{"compound": "LaRuSn", "space_group": "P4/nmm", "method": "PET-OMat-S (machine-learned potential)", "remark": "without LO-TO splitting", "highest Γ-point phonon frequency [cm-1]": 186}
{"compound": "In4Sb3Bi", "space_group": "No. 215", "system": "(001)-plane biaxial strain: +3%", "method": "LDA+SOC", "remark": "without LO-TO splitting", "highest Γ-point phonon frequency [cm-1]": 167}
{"compound": "HfTi2SiO8", "space_group": "No. 44", "method": "MACE-MPA-0 (machine-learned potential)", "remark": "without LO-TO splitting", "highest Γ-point phonon frequency [cm-1]": 816}
{"compound": "ordered Ga0.5Al0.5P", "space_group": "No. 160", "method": "PET-OMAD-S (machine-learned potential)", "remark": "without LO-TO splitting", "highest Γ-point phonon frequency [cm-1]": 444}
{"compound": "Mg5Pd", "space_group": "No. 123", "method": "EAM (force field)", "remark": "doubtful: it relaxed to a cell whose proportions differ from the given one's by over 8%; without LO-TO splitting", "highest Γ-point phonon frequency [cm-1]": 263}
{"compound": "Cd3SnSeTe3", "space_group": "P4/mmm", "method": "GGA-PBEsol", "remark": "without LO-TO splitting", "highest Γ-point phonon frequency [cm-1]": 148}
{"compound": "chloromagnesite (MgCl2)", "method": "PBEsol+D3", "remark": "without LO-TO splitting", "highest Γ-point phonon frequency [cm-1]": 363}
{"compound": "Zr2AlC MAX phase", "method": "HSE", "remark": "without LO-TO splitting", "highest Γ-point phonon frequency [cm-1]": 588}